Calculated properties

Q: What does r2SCAN meta-GGA give for the ThPt₂Ge₂ (001) surface (P4/nmm, #129) (Th-terminated, with Pt beneath and, on the other side, Ge-terminated, with 2 Pt beneath)?
A: The mean surface energy is 1.73 J/m² and the mean tensile surface stress averaged over directions is 1.0 N/m.

Task: estimate the r²SCAN+rVV10 result for the AgMg₂InSe₄ (110) surface (Cm, #8) (Se-terminated, with Mg beneath and, on the other side, Ag-terminated, with Se beneath).
Answer: mean surface energy 0.58 J/m² and mean tensile surface stress averaged over directions 0.5 N/m

Q: What does r2SCAN meta-GGA give for the (10-11) surface of Ba3Al5 (P63/mmc) (ending in Ba over Al and, on the other side, ending in Ba over Ba and Al)?
A: The mean surface energy is 0.68 J/m² and the mean tensile surface stress averaged over directions is 0.6 N/m.

Q: What does r2SCAN meta-GGA give for the BaPt₂InSn (001) surface (P2₁/m, #11) (Ba-terminated, with Pt beneath and, on the other side, Sn-terminated, with 2 Pt beneath)?
A: The mean surface energy is 0.90 J/m² and the mean tensile surface stress averaged over directions is 1.5 N/m.

Q: What does r2SCAN meta-GGA give for the La₂Rh₂CuGe₃ (001) surface (Amm2, #38) (terminated by half a layer of La, with Ge and 2 Rh beneath and, on the other side, terminated by half a layer of La, with Ge and Cu beneath)?
A: The mean surface energy is 1.29 J/m² and the mean tensile surface stress averaged over directions is 1.0 N/m.

Task: estimate the r2SCAN meta-GGA result for the Ca₂Ga₂O₅ (110) surface (Ima2, #46) (terminated by half a layer of Ga, with CaO beneath).
Answer: mean surface energy 1.28 J/m² and mean tensile surface stress averaged over directions 0.8 N/m

Q: What does r2SCAN meta-GGA give for the (10-1) surface of SrMg2Ga2N4 (Cm) (ending in half a plane of Sr over N and Ga and, on the other side, ending in half a plane of Sr over N)?
A: The mean surface energy is 1.55 J/m² and the mean tensile surface stress averaged over directions is 0.4 N/m.

Q: What does r2SCAN meta-GGA give for the Ba₄TiRu₃O₁₂ (011̄2) surface (R3̄m, #166) (BaO₂-terminated, with O beneath and, on the other side, BaO-terminated, with BaO beneath)?
A: The mean surface energy is 0.92 J/m² and the mean tensile surface stress averaged over directions is 0.9 N/m.

Task: estimate the r2SCAN meta-GGA result for the SrAu₃In₃ (001) surface (Pmmn, #59) (terminated by 2 In, with Au beneath and, on the other side, Sr-terminated, with In beneath).
Answer: mean surface energy 0.78 J/m² and mean tensile surface stress averaged over directions 0.8 N/m

Q: What does r2SCAN meta-GGA give for the (11-20) surface of Fe2Si (P-62m) (ending in Fe over 3 Si and, on the other side, ending in 2 Fe over Fe)?
A: The mean surface energy is 2.31 J/m² and the mean tensile surface stress averaged over directions is 2.0 N/m.

Task: estimate the r²SCAN+rVV10 result for the Er₆CoTe₂ (011) surface (Amm2, #38) (Er-terminated, with Te beneath).
Answer: mean surface energy 0.86 J/m² and mean tensile surface stress averaged over directions -0.1 N/m

Task: estimate the r²SCAN+rVV10 result for the ScInSe₂ (101̄1) surface (R3m, #160) (Se-terminated, with In beneath and, on the other side, Se-terminated, with Sc beneath).
Answer: mean surface energy 0.58 J/m² and mean tensile surface stress averaged over directions 0.4 N/m

Task: estimate the r²SCAN+rVV10 result for the ZnMn₂Te₄ (110) surface (Fd3̄m, #227) (ZnMnTe₂-terminated, with Te beneath and, on the other side, Te-terminated, with Mn beneath).
Answer: mean surface energy 0.55 J/m² and mean tensile surface stress averaged over directions 0.3 N/m

Task: estimate the r2SCAN meta-GGA result for the Ag₃Sn (011) surface (Imm2, #44) (Ag-terminated, with Ag and Sn beneath and, on the other side, Ag-terminated, with Sn beneath).
Answer: mean surface energy 0.76 J/m² and mean tensile surface stress averaged over directions 0.9 N/m

Task: estimate the r2SCAN meta-GGA result for the LaScPt₂Si₂ (101̄0) surface (P3̄m1, #164) (terminated by half a layer of LaSc, with PtSi beneath).
Answer: mean surface energy 1.85 J/m² and mean tensile surface stress averaged over directions 0.6 N/m

Q: What does r²SCAN+rVV10 give for the Ba₂SmInSe₅ (041) surface (Cmc2₁, #36) (terminated by half a layer of Se, with Se and BaSe beneath and, on the other side, terminated by half a layer of Se, with 2 Se beneath)?
A: The mean surface energy is 0.70 J/m² and the mean tensile surface stress averaged over directions is 0.0 N/m.